DFT results

Q: What does r²SCAN give for Li2Nd2Ge3 (Cmcm)?
A: The unscreened plasma energy of free electrons is 2.05 eV, the least unscreened plasma energy over polarisations is 1.44 eV, the lowest plasmon is 14.55 eV, the sunlight absorbed by an opaque piece is 52 %, the daylight through a 10 nm film is 24 % and the width of hyperbolic range is 0.00 eV.

Q: What does r²SCAN give for Nb3AuGa (P213)?
A: The unscreened plasma energy of free electrons is 2.11 eV, the lowest plasmon is 16.02 eV, the sunlight absorbed by an opaque piece is 38 %, the daylight through a 10 nm film is 15 % and the mean interband ε2 from 800 to 2500 nm is 58.

Q: What does r²SCAN give for Hf4CAs2N (P-3m1, no. 164)?
A: The unscreened plasma energy of free electrons is 3.95 eV, the least unscreened plasma energy over polarisations is 2.71 eV, the lowest plasmon is 20.39 eV, the sunlight absorbed by an opaque piece is 48 %, the daylight through a 10 nm film is 30 % and the width of hyperbolic range is 0.00 eV.

Task: estimate the r²SCAN result for AuMg3N (Pm-3m, no. 221).
Answer: unscreened plasma energy of free electrons 5.11 eV, lowest plasmon 8.92 eV, plasmonic quality −ε1/ε2 at 633 nm 1.2, sunlight absorbed by an opaque piece 37 %, daylight through a 10 nm film 54 % and mean interband ε2 from 800 to 2500 nm 24

Task: estimate the r²SCAN result for PdSmSb2 (P4/nmm, no. 129).
Answer: unscreened plasma energy of free electrons 4.29 eV, least unscreened plasma energy over polarisations 2.62 eV, lowest plasmon 15.55 eV, plasmonic quality −ε1/ε2 at 633 nm 0.45, sunlight absorbed by an opaque piece 39 % and daylight through a 10 nm film 40 %

Task: estimate the r²SCAN result for AlZrHf6 (Amm2, no. 38).
Answer: unscreened plasma energy of free electrons 3.07 eV, least unscreened plasma energy over polarisations 2.51 eV, lowest plasmon 16.58 eV, plasmonic quality −ε1/ε2 at 633 nm 0.27, sunlight absorbed by an opaque piece 38 % and daylight through a 10 nm film 23 %

Task: estimate the r²SCAN result for CuYAs2 (I4/mmm, no. 139).
Answer: unscreened plasma energy of free electrons 5.26 eV, least unscreened plasma energy over polarisations 1.25 eV, lowest plasmon 16.67 eV, sunlight absorbed by an opaque piece 47 %, daylight through a 10 nm film 34 % and width of hyperbolic range 0.93 eV

Task: estimate the r²SCAN result for Sn2Ni9Hf (P4/mmm, no. 123).
Answer: unscreened plasma energy of free electrons 2.28 eV, least unscreened plasma energy over polarisations 2.12 eV, lowest plasmon 16.34 eV, plasmonic quality −ε1/ε2 at 633 nm 0.40, sunlight absorbed by an opaque piece 38 % and daylight through a 10 nm film 24 %

Task: estimate the r²SCAN result for Ni2ScLaAs2 (P-3m1, no. 164).
Answer: unscreened plasma energy of free electrons 2.57 eV, lowest plasmon 15.09 eV, sunlight absorbed by an opaque piece 53 %, daylight through a 10 nm film 26 %, width of hyperbolic range 0.00 eV and mean interband ε2 from 800 to 2500 nm 20

Q: What does r²SCAN give for Al3Ca (P63/mmc, no. 194)?
A: The unscreened plasma energy of free electrons is 4.20 eV, the least unscreened plasma energy over polarisations is 4.08 eV, the lowest plasmon is 13.65 eV, the plasmonic quality −ε1/ε2 at 633 nm is 0.42, the sunlight absorbed by an opaque piece is 28 % and the daylight through a 10 nm film is 17 %.

Q: What does r²SCAN give for MoHf2Mg (P4/mmm, no. 123)?
A: The unscreened plasma energy of free electrons is 3.79 eV, the least unscreened plasma energy over polarisations is 3.45 eV, the lowest plasmon is 14.19 eV, the sunlight absorbed by an opaque piece is 46 %, the daylight through a 10 nm film is 26 % and the width of hyperbolic range is 0.00 eV.

Q: What does r²SCAN give for W3PaRb2O12 (R-3m, no. 166)?
A: The unscreened plasma energy of free electrons is 1.85 eV, the least unscreened plasma energy over polarisations is 1.73 eV, the lowest plasmon is 0.98 eV, the width of clear window above plasmon is 2.55 eV, the sunlight absorbed by an opaque piece is 82 % and the daylight through a 10 nm film is 95 %.

Task: estimate the r²SCAN result for Ni2CuTe4 (Fd-3m, no. 227).
Answer: unscreened plasma energy of free electrons 3.52 eV, lowest plasmon 17.46 eV, plasmonic quality −ε1/ε2 at 633 nm 0.11, sunlight absorbed by an opaque piece 40 %, daylight through a 10 nm film 33 % and mean interband ε2 from 800 to 2500 nm 36

Task: estimate the r²SCAN result for TiLa3As5 (P63/mcm, no. 193).
Answer: unscreened plasma energy of free electrons 3.27 eV, least unscreened plasma energy over polarisations 1.81 eV, lowest plasmon 10.64 eV, sunlight absorbed by an opaque piece 53 %, daylight through a 10 nm film 29 % and width of hyperbolic range 0.00 eV

Task: estimate the r²SCAN result for Al7Ag5 (Pm, no. 6).
Answer: unscreened plasma energy of free electrons 6.80 eV, least unscreened plasma energy over polarisations 5.79 eV, lowest plasmon 14.17 eV, plasmonic quality −ε1/ε2 at 633 nm 0.96, sunlight absorbed by an opaque piece 19 % and daylight through a 10 nm film 16 %

Task: estimate the r²SCAN result for InSc3S (Pm-3m, no. 221).
Answer: unscreened plasma energy of free electrons 2.87 eV, lowest plasmon 8.35 eV, plasmonic quality −ε1/ε2 at 633 nm 0.02, sunlight absorbed by an opaque piece 48 %, daylight through a 10 nm film 21 % and mean interband ε2 from 800 to 2500 nm 16

Task: estimate the r²SCAN result for AlYLa (I4mm, no. 107).
Answer: unscreened plasma energy of free electrons 3.06 eV, least unscreened plasma energy over polarisations 2.44 eV, lowest plasmon 11.69 eV, plasmonic quality −ε1/ε2 at 633 nm 0.36, sunlight absorbed by an opaque piece 39 % and daylight through a 10 nm film 28 %

Task: estimate the r²SCAN result for RhTiAs (P-62m, no. 189).
Answer: unscreened plasma energy of free electrons 1.66 eV, least unscreened plasma energy over polarisations 1.55 eV, lowest plasmon 21.07 eV, sunlight absorbed by an opaque piece 45 %, daylight through a 10 nm film 22 % and width of hyperbolic range 0.00 eV

Task: estimate the r²SCAN result for Ca2Au3Zn5 (P-4m2).
Answer: unscreened plasma energy of free electrons 5.85 eV, least unscreened plasma energy over polarisations 4.34 eV, lowest plasmon 10.03 eV, plasmonic quality −ε1/ε2 at 633 nm 1.0, sunlight absorbed by an opaque piece 24 % and daylight through a 10 nm film 35 %

Task: estimate the r²SCAN+rVV10 result for Sn3Bi2 (Immm).
Answer: unscreened plasma energy of free electrons 7.13 eV, least unscreened plasma energy over polarisations 5.73 eV, lowest plasmon 13.98 eV, plasmonic quality −ε1/ε2 at 633 nm 0.93, sunlight absorbed by an opaque piece 20 % and daylight through a 10 nm film 10 %

Task: estimate the r²SCAN result for VMo2 (Cmcm).
Answer: unscreened plasma energy of free electrons 7.07 eV, least unscreened plasma energy over polarisations 6.51 eV, lowest plasmon 11.12 eV, plasmonic quality −ε1/ε2 at 633 nm 0.03, sunlight absorbed by an opaque piece 34 % and daylight through a 10 nm film 14 %

Q: What does r²SCAN give for Ga2Au3Ba (Cmcm, no. 63)?
A: The unscreened plasma energy of free electrons is 3.61 eV, the least unscreened plasma energy over polarisations is 2.87 eV, the lowest plasmon is 9.68 eV, the plasmonic quality −ε1/ε2 at 633 nm is 0.17, the sunlight absorbed by an opaque piece is 39 % and the daylight through a 10 nm film is 27 %.

Task: estimate the r²SCAN+rVV10 result for Hg·NH3 (Aem2, no. 39).
Answer: unscreened plasma energy of free electrons 2.26 eV, least unscreened plasma energy over polarisations 0.13 eV, lowest plasmon 0.92 eV, interband onset 1.88 eV, width of clear window above plasmon 0.96 eV and sunlight absorbed by an opaque piece 66 %

Task: estimate the r²SCAN result for Ni7Tm3B2 (P63/mmc, no. 194).
Answer: unscreened plasma energy of free electrons 2.84 eV, least unscreened plasma energy over polarisations 2.44 eV, lowest plasmon 10.98 eV, plasmonic quality −ε1/ε2 at 633 nm 0.21, sunlight absorbed by an opaque piece 40 % and daylight through a 10 nm film 24 %